r2SCAN run on Cu6IrO8 (Immm) finished: net moment = 0.1 μB per atom
r2SCAN run on CdZn(NH2)F3 (Pmn21), (010) surface finished: surface energy = 0.5 J/m²
r2SCAN run on ScCoSi2 (Cmcm) finished: shear modulus = 50 GPa, Young's modulus = 133 GPa
the study of a defect (r2SCAN, against HSE06's band edges) run on B4As3P (I-42m), H in an interstitial position finished: defect's formation energy in mid-gap, under the growth that favours it = 3.16 eV
TASK run on AgPaO3 (R-3c) finished: calculated excess of the least direct gap over the band gap in TASK = 0.15 eV
r2SCAN with spin-orbit coupling, ΔSCF scaled to measurement run on Sr2La3In2TaO12 (P-1) finished: energy of Bi³⁺'s A band in absorption = 3.34 eV
r2SCAN run on Ti10Si3B17 (Imma) finished: density = 4.44 g/cm³, energy above competing phases = 55 meV/atom, cohesive energy = 6.51 eV/atom, states at Fermi level = 0.14 per eV per atom
PBE0 run on AlV(P2O7)2 (P21) finished: volume = 12 Å³ per atom